We ran r2SCAN meta-GGA on SnPdNiMg in F-43m and found that its colour CIELAB (L*) is 68, its colour CIELAB (a*) is 1, its colour CIELAB (b*) is -15 and its colour CIELAB (C*) is 15.
We ran r2SCAN meta-GGA on SrAgGa2Al in I-4m2 and found that its colour CIELAB (L*) is 78, its colour CIELAB (a*) is -4, its colour CIELAB (b*) is -4 and its colour CIELAB (C*) is 6.
When Ba4PtAg2 in C2/m is calculated with r2SCAN meta-GGA, the colour CIELAB (L*) is 77, the colour CIELAB (a*) is -2, the colour CIELAB (b*) is 9 and the colour CIELAB (C*) is 9.
When Au5Ca6P in Cmmm is calculated with r2SCAN meta-GGA, the colour CIELAB (L*) is 78, the colour CIELAB (a*) is 3, the colour CIELAB (b*) is 4 and the colour CIELAB (C*) is 5.
When La6As3Te2Se in C2/m is calculated with r2SCAN+rVV10, the colour CIELAB (L*) is 58, the colour CIELAB (a*) is -8, the colour CIELAB (b*) is -3 and the colour CIELAB (C*) is 8.
We ran r2SCAN meta-GGA on Mg2Ga5Al in Pbam and found that its colour CIELAB (L*) is 95, its colour CIELAB (a*) is 1, its colour CIELAB (b*) is 1 and its colour CIELAB (C*) is 1.
We ran r2SCAN+rVV10 on Ca6Sb3O2 in I4/mmm and found that its colour CIELAB (L*) is 52, its colour CIELAB (a*) is -5, its colour CIELAB (b*) is -7 and its colour CIELAB (C*) is 9.
We ran r2SCAN meta-GGA on Ni2Si (dinickel silicide) in Cmcm and found that its colour CIELAB (L*) is 79, its colour CIELAB (a*) is 2, its colour CIELAB (b*) is 9 and its colour CIELAB (C*) is 9.